Calculated properties

r²SCAN gives hexagonal intermetallic Lu6MnBi2 (space group P-62m) a ρ of 10.57 g/cm^3, a decomposition energy (negative if stable) of -43 meV per atom, an energy of cohesion of 4.22 eV/atom and a D(EF) of 0.46 per eV per atom.
r²SCAN gives rhombohedral NaNbTeO6 (space group R3) a ρ of 5.08 g/cm^3, a decomposition energy (negative if stable) of 10 meV per atom and an energy of cohesion of 4.94 eV/atom.
PBE predicts that rhombohedral potassium osmium fluoride (KOsF6) (space group R-3) has a ρ of 4.24 g/cm^3, a decomposition energy (negative if stable) of -141 meV per atom and an energy of cohesion of 4.21 eV/atom.
PBE predicts that tetragonal manganese cobalt nickel germanide (Mn2Co3NiGe2) (space group I-42d) has a ρ of 8.51 g/cm^3, a decomposition energy (negative if stable) of 24 meV per atom, an energy of cohesion of 4.60 eV/atom and a D(EF) of 0.57 per eV per atom.